[r2SCAN + a Boltzmann size-effect model] Li₂AgAl in F4̄3m, (001)-oriented single crystal, current direction [110], completely diffuse boundary scattering at the surfaces (remark: not checked against measurements; its bulk resistivity comes from a calculation that missed its lab check): square-wire resistivity at 295 K (5 nm wide) = 25.0 μΩ cm, square-wire resistivity at 295 K (10 nm wide) = 15.5 μΩ cm, square-wire resistivity at 295 K (20 nm wide) = 10.8 μΩ cm
[r2SCAN + a Boltzmann size-effect model] Li₂PdAl in F4̄3m, J ⟂ [110] within the (001) surface plane, single crystal, Fuchs-Sondheimer-type diffuse surfaces with p = 0 (remark: not checked against measurements; its bulk resistivity comes from a calculation that missed its lab check): square-wire resistivity at 295 K (5 nm wide) = 23.8 μΩ cm, square-wire resistivity at 295 K (10 nm wide) = 15.4 μΩ cm, square-wire resistivity at 295 K (20 nm wide) = 11.2 μΩ cm
[r2SCAN + spin-orbit coupling + a Boltzmann size-effect model] ZrCo₂Si₂ in I4/mmm, monocrystalline, zero surface specularity, mean over crystallographic orientations (remark: not checked against measurements; its bulk resistivity comes from a calculation that missed its lab check): square-wire resistivity at 295 K (5 nm wide) = 43.1 μΩ cm, square-wire resistivity at 295 K (10 nm wide) = 28.5 μΩ cm, square-wire resistivity at 295 K (20 nm wide) = 21.1 μΩ cm, square-wire resistivity at 295 K (50 nm wide) = 16.7 μΩ cm
[RPBE + a Boltzmann size-effect model] hexagonal rhenium diboride in P6₃/mmc, monocrystalline, zero surface specularity, mean over crystallographic orientations (remark: not checked against measurements; its bulk resistivity comes from a calculation that missed its lab check): square-wire resistivity at 295 K (5 nm wide) = 38.9 μΩ cm, square-wire resistivity at 295 K (10 nm wide) = 24.2 μΩ cm, square-wire resistivity at 295 K (20 nm wide) = 16.8 μΩ cm, square-wire resistivity at 295 K (50 nm wide) = 12.4 μΩ cm
[RPBE + a Boltzmann size-effect model] LuRu in Pm-3m, averaged over orientations, single crystal with fully diffuse surfaces (remark: not checked against measurements; its bulk resistivity comes from a calculation that missed its lab check): square-wire resistivity at 295 K (5 nm wide) = 24.9 μΩ cm, square-wire resistivity at 295 K (10 nm wide) = 17.1 μΩ cm, square-wire resistivity at 295 K (20 nm wide) = 13.2 μΩ cm, square-wire resistivity at 295 K (50 nm wide) = 11.0 μΩ cm
[r2SCAN + a Boltzmann size-effect model] Ca₂MgPd₂ in Immm, J ⟂ [100] within the (001) surface plane, single crystal, Fuchs-Sondheimer-type diffuse surfaces with p = 0 (remark: not checked against measurements; its bulk resistivity comes from a calculation that missed its lab check): square-wire resistivity at 295 K (5 nm wide) = 27.9 μΩ cm, square-wire resistivity at 295 K (10 nm wide) = 17.8 μΩ cm, square-wire resistivity at 295 K (20 nm wide) = 12.4 μΩ cm
[r2SCAN + spin-orbit coupling + a Boltzmann size-effect model] molybdenum (Mo), monocrystalline, zero surface specularity, mean over crystallographic orientations (remark: not checked against measurements): square-wire resistivity at 295 K (5 nm wide) = 17.9 μΩ cm, square-wire resistivity at 295 K (10 nm wide) = 11.7 μΩ cm, square-wire resistivity at 295 K (20 nm wide) = 8.46 μΩ cm, square-wire resistivity at 295 K (50 nm wide) = 6.53 μΩ cm
[r2SCAN + a Boltzmann size-effect model] ScNi₂Si₂ in I4/mmm, (110)-oriented single crystal, current direction [11̄0], completely diffuse boundary scattering at the surfaces (remark: not checked against measurements; its bulk resistivity comes from a calculation that missed its lab check): square-wire resistivity at 295 K (5 nm wide) = 40.7 μΩ cm, square-wire resistivity at 295 K (10 nm wide) = 31.1 μΩ cm, square-wire resistivity at 295 K (20 nm wide) = 25.9 μΩ cm
[r2SCAN + a Boltzmann size-effect model] L12 VRh₃, (110)-oriented single crystal, current direction [001], completely diffuse boundary scattering at the surfaces (remark: not checked against measurements; its bulk resistivity comes from a calculation that missed its lab check): square-wire resistivity at 295 K (5 nm wide) = 30.7 μΩ cm, square-wire resistivity at 295 K (10 nm wide) = 20.3 μΩ cm, square-wire resistivity at 295 K (20 nm wide) = 15.0 μΩ cm
[r2SCAN + a Boltzmann size-effect model] Ir2P in Fm-3m, (001) top surface, current in that plane and perpendicular to [110], single crystal with fully diffuse surfaces (remark: not checked against measurements; its bulk resistivity comes from a calculation that missed its lab check; the lattice has imaginary phonons at 295 K in one or more functionals): square-wire resistivity at 295 K (5 nm wide) = 23.5 μΩ cm, square-wire resistivity at 295 K (10 nm wide) = 13.6 μΩ cm, square-wire resistivity at 295 K (20 nm wide) = 8.55 μΩ cm
[r2SCAN + a Boltzmann size-effect model] Ti₃B₄ in Immm, (101)-oriented single crystal, current direction [010], completely diffuse boundary scattering at the surfaces (remark: not checked against measurements; its bulk resistivity comes from a calculation that missed its lab check): square-wire resistivity at 295 K (5 nm wide) = 60.5 μΩ cm, square-wire resistivity at 295 K (10 nm wide) = 38.5 μΩ cm, square-wire resistivity at 295 K (20 nm wide) = 27.3 μΩ cm
[PBEsol + a Boltzmann size-effect model] Pt7Cu in Fm-3m, averaged over orientations, single crystal with fully diffuse surfaces (remark: not checked against measurements; its bulk resistivity comes from a calculation that missed its lab check): square-wire resistivity at 295 K (5 nm wide) = 18.2 μΩ cm, square-wire resistivity at 295 K (10 nm wide) = 13.1 μΩ cm, square-wire resistivity at 295 K (20 nm wide) = 10.5 μΩ cm, square-wire resistivity at 295 K (50 nm wide) = 8.95 μΩ cm
[r2SCAN + a Boltzmann size-effect model] Re2C in P63/mmc, (0001) top surface, current in that plane and perpendicular to [11-20], single crystal with fully diffuse surfaces (remark: not checked against measurements; its bulk resistivity comes from a calculation that missed its lab check): square-wire resistivity at 295 K (5 nm wide) = 42.4 μΩ cm, square-wire resistivity at 295 K (10 nm wide) = 26.6 μΩ cm, square-wire resistivity at 295 K (20 nm wide) = 18.5 μΩ cm
[r2SCAN + a Boltzmann size-effect model] Al2CuMg in Cmcm, (111) top surface, current along [1-10], single crystal with fully diffuse surfaces (remark: not checked against measurements; its bulk resistivity comes from a calculation that missed its lab check): square-wire resistivity at 295 K (5 nm wide) = 39.9 μΩ cm, square-wire resistivity at 295 K (10 nm wide) = 24.0 μΩ cm, square-wire resistivity at 295 K (20 nm wide) = 15.9 μΩ cm
[r2SCAN + a Boltzmann size-effect model] LuSi in Cmcm, (010) top surface, current along [001], single crystal with fully diffuse surfaces (remark: not checked against measurements; its bulk resistivity comes from a calculation that missed its lab check): square-wire resistivity at 295 K (5 nm wide) = 16.9 μΩ cm, square-wire resistivity at 295 K (10 nm wide) = 13.1 μΩ cm, square-wire resistivity at 295 K (20 nm wide) = 11.1 μΩ cm
[r2SCAN + a Boltzmann size-effect model] ε-Ti2N in P42/mnm, (100) top surface, current along [001], single crystal with fully diffuse surfaces (remark: not checked against measurements; its bulk resistivity comes from a calculation that missed its lab check): square-wire resistivity at 295 K (5 nm wide) = 21.9 μΩ cm, square-wire resistivity at 295 K (10 nm wide) = 17.3 μΩ cm, square-wire resistivity at 295 K (20 nm wide) = 15.0 μΩ cm
[PBEsol + a Boltzmann size-effect model] LuPdAl in P6̄2m, J ⟂ [0001] within the (101̄0) surface plane, single crystal, Fuchs-Sondheimer-type diffuse surfaces with p = 0 (remark: not checked against measurements; its bulk resistivity comes from a calculation that missed its lab check; the lattice has imaginary phonons at 295 K in one or more functionals): square-wire resistivity at 295 K (5 nm wide) = 68.7 μΩ cm, square-wire resistivity at 295 K (10 nm wide) = 53.7 μΩ cm, square-wire resistivity at 295 K (20 nm wide) = 46.0 μΩ cm
[r2SCAN + a Boltzmann size-effect model] YPd in Cmcm, (100)-oriented single crystal, current direction [001], completely diffuse boundary scattering at the surfaces (remark: not checked against measurements; its bulk resistivity comes from a calculation that missed its lab check): square-wire resistivity at 295 K (5 nm wide) = 23.7 μΩ cm, square-wire resistivity at 295 K (10 nm wide) = 17.1 μΩ cm, square-wire resistivity at 295 K (20 nm wide) = 13.8 μΩ cm
[r2SCAN + a Boltzmann size-effect model] ScPd in Pm3̄m, (001)-oriented single crystal, current direction [100], completely diffuse boundary scattering at the surfaces (remark: not checked against measurements; its bulk resistivity comes from a calculation that missed its lab check): square-wire resistivity at 295 K (5 nm wide) = 19.3 μΩ cm, square-wire resistivity at 295 K (10 nm wide) = 14.9 μΩ cm, square-wire resistivity at 295 K (20 nm wide) = 12.6 μΩ cm
[r2SCAN + a Boltzmann size-effect model] Mo₃B₂ in P4/mbm, J ⟂ [001] within the (110) surface plane, single crystal, Fuchs-Sondheimer-type diffuse surfaces with p = 0 (remark: not checked against measurements; its bulk resistivity comes from a calculation that missed its lab check): square-wire resistivity at 295 K (5 nm wide) = 34.4 μΩ cm, square-wire resistivity at 295 K (10 nm wide) = 26.4 μΩ cm, square-wire resistivity at 295 K (20 nm wide) = 22.5 μΩ cm
[r2SCAN + spin-orbit coupling + a Boltzmann size-effect model] C15 Al₂Y, monocrystalline, zero surface specularity, mean over crystallographic orientations (remark: not checked against measurements; its bulk resistivity comes from a calculation that missed its lab check): square-wire resistivity at 295 K (5 nm wide) = 65.1 μΩ cm, square-wire resistivity at 295 K (10 nm wide) = 46.4 μΩ cm, square-wire resistivity at 295 K (20 nm wide) = 36.9 μΩ cm, square-wire resistivity at 295 K (50 nm wide) = 31.4 μΩ cm
[r2SCAN + a Boltzmann size-effect model] Au₂InGa₂ in P6₃/mmc, J ⟂ [1̄21̄0] within the (101̄1) surface plane, single crystal, Fuchs-Sondheimer-type diffuse surfaces with p = 0 (remark: not checked against measurements; its bulk resistivity comes from a calculation that missed its lab check): square-wire resistivity at 295 K (5 nm wide) = 72.4 μΩ cm, square-wire resistivity at 295 K (10 nm wide) = 45.7 μΩ cm, square-wire resistivity at 295 K (20 nm wide) = 32.2 μΩ cm
[r2SCAN + a Boltzmann size-effect model] CsCl-type PdIn, J ⟂ [001] within the (110) surface plane, single crystal, Fuchs-Sondheimer-type diffuse surfaces with p = 0 (remark: not checked against measurements; its bulk resistivity comes from a calculation that missed its lab check): square-wire resistivity at 295 K (5 nm wide) = 29.7 μΩ cm, square-wire resistivity at 295 K (10 nm wide) = 19.6 μΩ cm, square-wire resistivity at 295 K (20 nm wide) = 14.6 μΩ cm
[r2SCAN + a Boltzmann size-effect model] LaPd2Si2 in I4/mmm, (001) top surface, current along [100], single crystal with fully diffuse surfaces (remark: not checked against measurements; its bulk resistivity comes from a calculation that missed its lab check): square-wire resistivity at 295 K (5 nm wide) = 59.4 μΩ cm, square-wire resistivity at 295 K (10 nm wide) = 42.1 μΩ cm, square-wire resistivity at 295 K (20 nm wide) = 33.3 μΩ cm